Simulation summary

When Ba5Se2S2Te (Immm) is calculated with GGA-PBEsol, the enthalpy of mixing ΔH_mix from the Immm end members Ba5Se4Te and Ba5S4Te is 8.635 meV atom⁻¹ and the hole effective mass (harmonic mean over directions) is 0.506 m₀.